Calculated properties

| formula | space group | system | theory | e²qQ/h for ¹¹B [MHz] | nuclear quadrupole coupling asymmetry η | atomic spin population (Voronoi partitioning) [electrons] | site-projected net spin of s character (PAW sphere) [electrons] | p-projected spin magnetization within the atom's PAW sphere [electrons] |
|---|---|---|---|---|---|---|---|---|
| BN | F-43m | Mg on B's site next to Si on B's site, charge +1, spin 1/2, about Cs symmetry, nucleus: B with 4 N at 1.54 to 1.56 Å, 1.54 Å from the atom with the most spin | HSE06 | 0.49 | 0.32 | -0.005 | -0.004 | -0.008 |